Calculated properties

| Formula | Space group | System | Functional | Remark | Electron affinity (EA) [eV] |
|---|---|---|---|---|---|
| (010) CdHg2S3 surface | Cc | 6.2 Å film | HISS+SOC | - | 4.10 |
| (110) CsAuC2 surface | P4/mmm | 13.4 Å film | optB88-vdW | - | 2.92 |
| (010) ordered Mg0.5Zn0.5Se0.75Te0.25 surface | Cm | 4.2 Å film | HSE06 | - | 2.93 |
| (110) CoAsO4 surface | Imma | 10.0 Å film | PBEsol | - | 5.30 |
| NbSe2Br2 | C2/m | free-standing 2D crystal, 2 layers | r²SCAN+D3(BJ)-ATM | - | 4.16 |
| ZrSn4S10 | C2/m | free-standing 2D crystal, 2 layers | r²SCAN+D3(BJ)-ATM | - | 5.69 |
| (110) Fr2Ni3S4 surface | Fmmm | 10.1 Å film | HISS | - | 2.98 |
| (11-20) BaAgP surface | P6_3/mmc | 11.1 Å film | r2SCAN | - | 2.91 |
| Sc2CF2 | P-3m1 | sheet, 4 layers | r²SCAN+D3(BJ) | - | 3.73 |
| (010) BaCaCdAs2 surface | Cmc2_1 | 8.8 Å film | PBEsol | - | 1.97 |
| (100) ordered Sc0.5Al0.5N surface | P4/nmm | 12.3 Å film | PBEsol | - | 3.22 |
| ordered Sb2S1.5Se1.5 | Pmc2_1 | free-standing 2D crystal, 1 layer | LDA | doubtful | 4.70 |
| InGa5Te3Se3 | - | neutral Se antisite on the Te site (site 1 of 3) in a sheet, 36-atom cell | PBEsol | - | 3.66 |
| (010) Ga2Ti2O7 surface | P2_1/c | 14.7 Å film | r2SCAN | - | 4.12 |
| (100) ordered In0.2Ga0.4Al0.4P surface | I-4m2 | 7.8 Å film | LDA | - | 4.44 |
| (100) ordered Ga0.2Al0.8P0.8As0.2 surface | Imm2 | 7.8 Å film | PBEsol+D3(BJ) | - | 4.31 |
| CsGaBr4 | Pnma | (100) surface, 6.1 Å film | HSE12 | - | 2.45 |
| (100) ordered Mg0.25Zn0.75O surface | I4/mmm | 10.6 Å film | r2SCAN | - | 3.22 |
| Ag2CdSiSe2Te2 | Fmm2 | (110) surface, 12.1 Å film | r2SCAN | doubtful: the cells may differ in a second way, such as a distortion that only some of them made, so their differences needn't come from the stated change | 4.47 |
| PdGeS3 | Cmc21 | sheet, 2 layers | HSE06 | - | 4.46 |
| (100) Rb2N3I surface | P4/mbm | 12.4 Å film | PBEsol | - | 1.38 |
| SrTiN2 | - | (100) surface slab, about 10 Å thick, with Ge for the outermost Ti | mTASK | - | 1.99 |
| Cs2Se | - | (010) surface slab, about 10 Å thick, with K for the outermost Cs | HSE06 | - | 1.18 |
| orthorhombic CsO4I | Pnma | (001) surface, 14.4 Å film | r2SCAN | - | 4.19 |